Calculated properties

When C10H10Cl2N2O8 (space group P21/c) is calculated with r²SCAN+rVV10, the electric field gradient V$_{zz}$ at N is 1.67 ×10²¹ V/m², the quadrupole asymmetry parameter for nitrogen is 0.22, the magnitude of C$_Q$(N) is 0.826 MHz, the highest-frequency N NQR line is 0.664 MHz, the electric field gradient V$_{zz}$ at Cl is 0.21 ×10²¹ V/m² and the quadrupole asymmetry parameter for chlorine is 0.86. We ran r2SCAN on Y$_3$Au$_2$Ga$_3$ (space group Cmcm) and found that its spectral extent of optical hyperbolicity is 0.00 eV and its average interband ε₂ between 800 and 2500 nm is 37. We ran r2SCAN on Ca$_4$MgTa$_3$N$_8$ (space group R$\bar{3}$m) and found that its 450 nm reflectance is 28 %, its 550 nm reflectance is 23 %, its 633 nm reflectance is 20 % and its 650 nm reflectance is 19 %. When Rb$_4$NaTl$_3$I$_8$ (space group R$\bar{3}$m) is calculated with r²SCAN+rVV10, the 4p orbital population per Rb atom (occupied states) is 6.0, the occupied Rb 4p band centre relative to the VBM is -9.97 eV, the 6s orbital population per Tl atom (occupied states) is 2.0, the occupied Tl 6s band centre relative to the VBM is -3.61 eV, the 6p orbital population per Tl atom (occupied states) is 0.9 and the 5p orbital population per I atom (occupied states) is 5.5. When Cu$_3$Al (space group P4/mmm) is calculated with r2SCAN, the avg. Bader charge (Cu) is -0.53 e and the avg. Bader charge (Al) is 1.59 e. We ran r2SCAN on ZrPd$_6$Al (space group P4/mmm) and found that its volume per atom is 15.2 Å3/atom. We ran r2SCAN on Ca$_2$MgZn$_4$Ga$_3$ (space group P$\bar{4}$m2) and found that its lightness (L*) is 78, its a* is -5, its color parameter b* is -3 and its chroma (C*$_{ab}$) is 6. We ran r2SCAN on MgZr$_4$In (space group Cmmm) and found that its stiffness matrix element C$_{44}$ is 62.8 GPa, its stiffness matrix element C$_{55}$ is 54.7 GPa and its stiffness matrix element C$_{66}$ is 61.4 GPa. We ran r²SCAN + spin-orbit coupling on Ga$_2$AtBr (space group C2/m) and found that its SOC-induced valence-band spin splitting is 0.00 meV, its valence-band spin-splitting strength α$_v$ is 0.00 eV Å, its energy separation of the spin-split conduction bands is 0.00 meV and its linear spin-splitting coefficient of the conduction band is 0.00 eV Å. When Nb$_{10}$Si$_6$B (space group P$\bar{3}$1m) is calculated with r2SCAN, the 4d orbital population per Nb atom (occupied states) is 4.3, the normalized first moment of the occupied Nb 4d projected density of states about E$_F$ is -2.76 eV, the 3p orbital population per Si atom (occupied states) is 2.8, the normalized first moment of the occupied Si 3p projected density of states about E$_F$ is -3.69 eV, the 2p orbital population per B atom (occupied states) is 2.4 and the normalized first moment of the occupied B 2p projected density of states about E$_F$ is -3.11 eV. We ran r2SCAN on CuMg2TeO6 (space group P1) and found that its effective electron mass at 6° to the a direction is 8.9 m₀ and its electron mass 8° off the c-axis is 17 m₀. When D03 PrMg$_3$ is calculated with r2SCAN, the Pr 5d partial density of states at the Fermi level per eV per Pr atom is 1.07. We ran r2SCAN on Cu$_8$Zn$_3$ (space group C2/m) and found that its bare plasma frequency ω$_{pl}$ is 8.79 eV, its r.m.s. Fermi speed is 11.4 ×10⁵ m/s, its product of electrical resistivity ρ and carrier mean free path λ is 7.43 ×10⁻¹⁶ Ω m², its min. plasma freq. is 8.11 eV, its highest plasma frequency ω$_p$ in any direction is 9.41 eV and its ρλ product along the best axis is 6.66 ×10⁻¹⁶ Ω m². When ZrNi$_3$Zn$_9$ (space group C2/m) is calculated with r2SCAN, the spectral extent of optical hyperbolicity is 0.00 eV and the average interband ε₂ between 800 and 2500 nm is 55. We ran r2SCAN on BaCu$_2$Se$_2$ (space group Pnma) and found that its electric field gradient V$_{zz}$ at Ba is -5.18 ×10²¹ V/m², its quadrupole asymmetry parameter for barium is 0.03, its magnitude of C$_Q$(Ba) is 29.6 MHz and its highest-frequency Ba NQR line is 14.8 MHz. We ran HSE06 on Na2ZnCoF7 (space group Imma) and found that its calculated direct gap E$_g$^dir is 3.38 eV.